{"formula": "rock-salt PbS", "case": "I dopant on a S site (IS)", "xc": "r2SCAN+rVV10 with HSE06 band edges", "remark": "a further charge may be stable; this method missed its lab check", "most positive stable charge [e]": 1, "lower end of the stable charge-state range [e]": 0.00}
{"formula": "tetragonal GaAlSb₂", "sg": "#115", "case": "interstitial Fe atom (Feᵢ), ordered phase of the alloy", "xc": "r2SCAN+rVV10 with HSE06 band edges", "remark": "a lower state may be missing; a further charge may be stable", "most positive stable charge [e]": 1, "lower end of the stable charge-state range [e]": 0.00}
{"formula": "cubic Al₈SbAs₇", "sg": "#216", "case": "F dopant on a Sb site (FSb), ordered phase of the alloy", "xc": "r2SCAN with HSE06 band edges", "remark": "a further charge may be stable", "most positive stable charge [e]": 2, "lower end of the stable charge-state range [e]": 0.00}
{"formula": "monoclinic ScAl₇N₈", "sg": "#8", "case": "Er dopant on a Sc site (ErSc), ordered phase of the alloy", "xc": "DD-RSH-CAM", "remark": "a charge may not be stable; a further charge may be stable", "most positive stable charge [e]": 1}
{"formula": "orthorhombic MgZnO₂", "sg": "#26", "case": "Br dopant on an O site (BrO), ordered alloy, lattice site 2a, coordination shell Mg ×2, Zn ×2 at avg. 1.98 Å", "xc": "DD-RSH-CAM", "remark": "a further charge may be stable; this method missed its lab check", "most positive stable charge [e]": 1, "lower end of the stable charge-state range [e]": 0.00}
{"formula": "cubic GaAl₃P₄", "sg": "#215", "case": "Si dopant on a Ga site (SiGa), ordered phase of the alloy", "xc": "HSE06", "remark": "this method missed its lab check", "most positive stable charge [e]": 1, "lower end of the stable charge-state range [e]": 0.00}
{"formula": "bromellite (BeO)", "case": "interstitial Ag atom (Agᵢ)", "xc": "r2SCAN with HSE06 band edges", "remark": "a lower state may be missing; the carriers may be the host's own; a charge may not be stable; a further charge may be stable", "most positive stable charge [e]": 3}
{"formula": "ZnTe", "sg": "F-43m", "case": "K on Zn's site", "xc": "r2SCAN+rVV10 with HSE06 band edges", "remark": "this method missed its lab check", "most positive stable charge [e]": 1, "lower end of the stable charge-state range [e]": -1}